{"compound": "niobium disilicide/beryllium telluride (110) Schottky junction", "method": "DFT (r2SCAN)", "specific interface energy γi [J/m^2]": 1.49}
{"compound": "film of indium(101) on Ba3P2O8(0001)", "method": "r²SCAN+rVV10", "remark": "this method failed a lab check: work of separation", "work of separation (WoS) [J/m^2]": 0.326}
{"compound": "Pnnm FeP2(101) on F-43m ZnS(110)", "method": "r²SCAN+rVV10", "work of separation (WoS) [J/m^2]": 0.939, "shortest interatomic distance across the interface [Å]": 2.21, "interface dipole (ID) [eV]": 0.00172}
{"compound": "β-Al0.25In0.25Ga1.5O3/β-Al0.25Ga1.75O3 on β-Al0.75In0.25GaO3(−201)", "method": "a dielectric-dependent hybrid with spin–orbit coupling", "conduction band offset of β-Al0.25Ga1.75O3 with respect to β-Al0.25In0.25Ga1.5O3 [eV]": 0.0863, "theoretical band gap Eg of β-Al0.25In0.25Ga1.5O3 [eV]": 5.05, "theoretical band gap Eg of β-Al0.25Ga1.75O3 [eV]": 5.23}
{"compound": "film of tetragonal barium titanate (100) on CaGa2As2(10-14)", "method": "r²SCAN+rVV10", "shortest interatomic distance across the interface [Å]": 2.08}
{"compound": "MnFe3Si4", "space_group": "R3", "method": "DFT (r2SCAN)", "modulus of rigidity [GPa]": 115, "Young's modulus E [GPa]": 292}
{"compound": "Ga on Ga2AsP(110)", "method": "DFT (r2SCAN)", "specific interface energy γi [J/m^2]": 0.820}
{"compound": "indium phosphide–ZnMgSe (31.25% Zn) heterointerface on InP(110)", "method": "HSE06 with spin–orbit coupling", "valence band offset of InP with respect to Zn0.3125Mg0.6875Se [eV]": 1.06, "theoretical band gap Eg of InP [eV]": 1.38, "theoretical band gap Eg of Zn0.3125Mg0.6875Se [eV]": 2.97}
{"compound": "Fm-3m Fe3Si(111) on R-3m RbTmS2(0001)", "method": "r²SCAN+rVV10", "shortest interatomic distance across the interface [Å]": 3.73, "interface dipole (ID) [eV]": 3.16}
{"compound": "Mn4FeGa3", "space_group": "P-31m", "method": "DFT (r2SCAN)", "modulus of rigidity [GPa]": 62, "Young's modulus E [GPa]": 155}
{"compound": "rhodium(111)/lanthanum indate (100)", "method": "r²SCAN+rVV10 with HSE06 band edges", "n-type SBH [eV]": 1.85}
{"compound": "Fm-3m HfO2(111) on P21/c SrBiO3(011), fit 2", "method": "r²SCAN+rVV10", "work of separation (WoS) [J/m^2]": 0.852, "shortest interatomic distance across the interface [Å]": 1.93, "interface dipole (ID) [eV]": 1.15}
{"compound": "MoSe2 on WSeS", "method": "r²SCAN+rVV10", "binding energy between the layers [meV Å⁻²]": 17.5, "d_interlayer [Å]": 3.47, "interfacial dipole shift [eV]": -0.0321}
{"compound": "Ga2AsP(100) [zincblende (110)]/silicon(110) heterojunction", "method": "r²SCAN+rVV10 with HSE06 band edges", "valence band offset of Ga2AsP with respect to Si [eV]": -0.0280, "conduction band offset of Ga2AsP with respect to Si [eV]": 0.616}
{"compound": "YMg(100)/Gd3GaO6(110) contact", "method": "r²SCAN+rVV10 with HSE06 band edges", "remark": "this method failed a lab check: a barrier's change between two metals on one substrate; 4f levels left out", "n-type SBH [eV]": 1.14, "p-type SBH [eV]": 4.18}
{"compound": "film of scandium trialuminide (110) on SrAgP(10-10)", "method": "r²SCAN+rVV10", "shortest interatomic distance across the interface [Å]": 2.36, "interface dipole (ID) [eV]": 0.241}
{"compound": "film of Ti3O(0001) on CaIn2P2(0001)", "method": "r²SCAN+rVV10", "shortest interatomic distance across the interface [Å]": 2.59, "interface dipole (ID) [eV]": 0.230}
{"compound": "film of monoclinic hafnium oxide (11-1) on yttrium tantalate (11-1)", "method": "r²SCAN+rVV10", "work of separation (WoS) [J/m^2]": 2.38, "shortest interatomic distance across the interface [Å]": 1.91, "interface dipole (ID) [eV]": 0.176}
{"compound": "film of LaAsTe(001) on beryllium oxide (10-10)", "method": "r²SCAN+rVV10", "work of separation (WoS) [J/m^2]": 0.834, "shortest interatomic distance across the interface [Å]": 2.63, "interface dipole (ID) [eV]": 0.322}
{"compound": "R-3m Bi2Te3(0001) on C2/c YNbO4(010)", "method": "r²SCAN+rVV10 with HSE06 band edges", "valence band offset of Bi2Te3 with respect to YNbO4 [eV]": 2.95, "conduction band offset of Bi2Te3 with respect to YNbO4 [eV]": -1.97}
{"compound": "Pna21 MgSiN2(100) on Pm-3m SrTiO3(110)", "method": "r²SCAN+rVV10", "work of separation (WoS) [J/m^2]": 1.97, "shortest interatomic distance across the interface [Å]": 1.66, "interface dipole (ID) [eV]": 0.613}
{"compound": "film of A15 tungsten(100) on bismuth oxyfluoride (001)", "method": "r²SCAN+rVV10", "shortest interatomic distance across the interface [Å]": 2.11, "interface dipole (ID) [eV]": 1.11}
{"compound": "Ti3Sn on an a-HfO2 substrate", "method": "r²SCAN with HSE06 band edges", "remark": "a learned potential made the glass; doubtful", "p-type SBH [eV]": 4.27}
{"compound": "film of KLaO2(0001) on tin dioxide (100)", "method": "r²SCAN+rVV10", "work of separation (WoS) [J/m^2]": 0.554, "shortest interatomic distance across the interface [Å]": 2.78, "interface dipole (ID) [eV]": -4.04}
{"compound": "cubic CdS", "space_group": "F-43m", "method": "derived from HSE06 and from an estimate of the branch point (r²SCAN)", "shifted BPE referenced to the top of the valence band [eV]": 1.788}
{"compound": "Al0.3125Ga0.6875Sb/GaSb on GaSb(110)", "method": "HSE06 with spin–orbit coupling", "conduction band offset of GaSb with respect to Al0.3125Ga0.6875Sb [eV]": -0.259, "valence band offset of Al0.3125Ga0.6875Sb with respect to GaSb [eV]": -0.131, "theoretical band gap Eg of Al0.3125Ga0.6875Sb [eV]": 0.983, "theoretical band gap Eg of GaSb [eV]": 0.593}
{"compound": "Fm-3m MnS(100) on P3121 Te(10-10)", "method": "r²SCAN+rVV10", "work of separation (WoS) [J/m^2]": 0.371, "shortest interatomic distance across the interface [Å]": 3.04, "interface dipole (ID) [eV]": 0.137}
{"compound": "film of potassium tantalate (110) on copper indium sulfide (110)", "method": "r²SCAN+rVV10", "work of separation (WoS) [J/m^2]": 1.09, "shortest interatomic distance across the interface [Å]": 2.21, "interface dipole (ID) [eV]": -1.56}
{"compound": "hexagonal molybdenum ditelluride (0001)/RbLuS2(0001) heterojunction", "method": "r²SCAN+rVV10 with HSE06 band edges", "valence band offset of MoTe2 with respect to RbLuS2 [eV]": -0.599, "conduction band offset of MoTe2 with respect to RbLuS2 [eV]": -2.62}
{"compound": "film of diplatinum silicide (101) on thorium monotelluride (110)", "method": "r²SCAN+rVV10", "work of separation (WoS) [J/m^2]": 2.57, "shortest interatomic distance across the interface [Å]": 2.65, "Φ(Pt2Si) − Φ(ThTe) [eV]": 2.40}
{"compound": "Ga2AsP(112) [zincblende (110)]/ZrCoBi(110) heterojunction", "method": "r²SCAN+rVV10 with HSE06 band edges", "valence band offset of Ga2AsP with respect to ZrCoBi [eV]": 0.0660, "conduction band offset of Ga2AsP with respect to ZrCoBi [eV]": 0.530}
{"compound": "BiOCl on MoTe2", "method": "r²SCAN+rVV10 with HSE06 band edges", "conduction band offset of BiOCl with respect to MoTe2 [eV]": -0.950}